DFT results

When CaIrO3-type MgGeO3 (biaxially strained by +0.5% in the (001) plane) is calculated with DFT (PBEsol), the E(ε) − E(0) is 0.518 meV atom⁻¹ and the mean in-plane stress (negative in compression) is 2.072 GPa.
We ran Stillinger-Weber (force field) on CdZn4Se4Te (space group R3m) (+2% biaxial strain in the (0001) plane, other dimensions held) and found that its E(ε) − E(0) is 10.49 meV atom⁻¹ and its mean in-plane stress (negative in compression) is 3.223 GPa.
We ran PET-OMat-S (machine-learned potential) on Au3 Bi2 K1 Rb2 (space group R-3m, no. 166) (shear strain of +1.5% between the [0001] and [11-20] directions) and found that its E(ε) − E(0) is 0.169 meV atom⁻¹ and its shear stress component is 0.094 GPa.
We ran DFT (PBEsol) on Pd7Al (space group I4/mmm) (+1.6% biaxial strain in the (001) plane, other dimensions held) (remark: doubtful) and found that its E(ε) − E(0) is 9.204 meV atom⁻¹.
We ran DFT (r2SCAN) on Sn3Ge2Si7 (space group P3m1) (+2% biaxial strain in the (11-20) plane) and found that its E(ε) − E(0) is 9.762 meV atom⁻¹ and its mean in-plane stress (negative in compression) is 3.173 GPa.
When Al1 As3 Ga2 (space group I-4m2, no. 119) (biaxially strained by -1.2% in the (001) plane) is calculated with GFN1-xTB (tight binding), the E(ε) − E(0) is 1.747 meV atom⁻¹ and the mean in-plane stress (negative in compression) is -1.028 GPa.
When Ga3 Ta5 (space group I4/mcm, no. 140) ((110) in-plane biaxial strain of +1.6%, no out-of-plane cell relaxation) is calculated with PET-MAD-S 1.6 (machine-learned potential), the E(ε) − E(0) is 10.18 meV atom⁻¹ and the mean in-plane stress (negative in compression) is 6.001 GPa.
We ran SevenNet-0 (machine-learned potential) on Bi1 Li2 O6 Ta1 (space group R3, no. 146) (shear strain of +4.5% between the [0001] and [11-20] directions) and found that its E(ε) − E(0) is 5.045 meV atom⁻¹ and its shear stress component is 3.098 GPa.
We ran MACE-MPA-0 (machine-learned potential) on Na1 O5 P1 Zr1 (space group C2/c, no. 15) (biaxially strained by +2.4% in the (001) plane) and found that its E(ε) − E(0) is 7.091 meV atom⁻¹ and its mean in-plane stress (negative in compression) is 3.481 GPa.
We ran DFT (r2SCAN) on As1 At3 P2 Sr6 (space group C2/m, no. 12) (uniaxial strain ∥ [100]: +1%) and found that its E(ε) − E(0) is 0.538 meV atom⁻¹ and its σ (uniaxial, tension positive) is 0.514 GPa.
When K2 Li2 P2 Sr1 (space group R-3m, no. 166) (biaxially strained by -3% in the (0001) plane) is calculated with PET-MAD-S 1.6 (machine-learned potential), the E(ε) − E(0) is 10.37 meV atom⁻¹ and the mean in-plane stress (negative in compression) is -1.795 GPa.
When Ge1 La1 Ru2 Si1 (space group I4mm, no. 107) (biaxially strained by +2.25% in the (001) plane) is calculated with PET-MAD-S 1.6 (machine-learned potential), the E(ε) − E(0) is 10.37 meV atom⁻¹ and the mean in-plane stress (negative in compression) is 4.310 GPa.
When ordered GeSe0.5Te0.5 (space group Cm, no. 8) (biaxially strained by -1.5% in the (001) plane) is calculated with DFT (PBEsol), the E(ε) − E(0) is 2.906 meV atom⁻¹ and the mean in-plane stress (negative in compression) is -1.264 GPa.
When LaFeSi3 (space group I4mm) (-4.5% uniaxial strain along [110], other dimensions held) is calculated with DFT (r2SCAN) (remark: doubtful), the E(ε) − E(0) is 25.26 meV atom⁻¹.
When PtN2 (space group Pa-3) (-0.8% biaxial strain in the (001) plane) is calculated with r2SCAN+D3(BJ)+SOC, the E(ε) − E(0) is 3.293 meV atom⁻¹ and the mean in-plane stress (negative in compression) is -7.274 GPa.
When Ag4 Co3 Ir1 Te8 (space group R-3m, no. 166) (biaxially strained by -3% in the (0001) plane) is calculated with MACE-MPA-0 (machine-learned potential), the E(ε) − E(0) is 14.59 meV atom⁻¹ and the mean in-plane stress (negative in compression) is -3.059 GPa.
We ran TPSS on rhombohedral ScCuO2 ((0001) in-plane biaxial strain of +4.5%, no out-of-plane cell relaxation) and found that its E(ε) − E(0) is 39.80 meV atom⁻¹ and its mean in-plane stress (negative in compression) is 10.42 GPa.
We ran PET-OMat-S (machine-learned potential) on Al2 Mo2 Ti1 (space group P4/mbm, no. 127) (biaxially strained by -2.4% in the (110) plane) and found that its E(ε) − E(0) is 20.00 meV atom⁻¹ and its mean in-plane stress (negative in compression) is -8.845 GPa.
When Al2 In3 P3 Sb2 (space group Imm2, no. 44) (uniaxial strain ∥ [100]: +0.5%) is calculated with MACE-MPA-0 (machine-learned potential), the E(ε) − E(0) is 0.155 meV atom⁻¹ and the σ (uniaxial, tension positive) is 0.360 GPa.
We ran MACE-MPA-0+D3(BJ) (machine-learned potential) on In7GaTe3Se5 (space group P3m1) (+3% biaxial strain in the (0001) plane) and found that its E(ε) − E(0) is 10.94 meV atom⁻¹ and its mean in-plane stress (negative in compression) is 1.775 GPa.
We ran DFT (r2SCAN) on Cd6 S2 Se3 Te1 (space group Cm, no. 8) (biaxially strained by -1.6% in the (001) plane) and found that its E(ε) − E(0) is 2.778 meV atom⁻¹ and its mean in-plane stress (negative in compression) is -0.983 GPa.
When Ca1 Ga4 O7 (space group C2/c, no. 15) (uniaxial strain ∥ [100]: +0.8%) is calculated with GFN1-xTB (tight binding), the E(ε) − E(0) is 0.303 meV atom⁻¹ and the σ (uniaxial, tension positive) is 0.899 GPa.
We ran Stillinger-Weber (force field) on Cd1 Se4 Te2 Zn5 (space group P31m, no. 157) (biaxially strained by +0.8% in the (0001) plane) and found that its E(ε) − E(0) is 1.373 meV atom⁻¹ and its mean in-plane stress (negative in compression) is 1.067 GPa.
We ran DFT (r2SCAN) on SrO2 (space group I4/mmm) (+2% uniaxial strain along [100]) and found that its E(ε) − E(0) is 2.525 meV atom⁻¹ and its σ (uniaxial, tension positive) is 2.877 GPa.